1. La$_{2}$MnVO$_{6}$ (lanthanum manganese vanadium oxide) (P2$_{1}$/c): r²SCAN+U net magnetic moment 0.00 μB/atom
2. intermetallic YScPd$_{2}$ (Fm-3m): r2SCAN density 7.31 g/cm³, energy above competing phases 46 meV/atom, cohesive energy 4.96 eV/atom, states at Fermi level 0.59 per eV per atom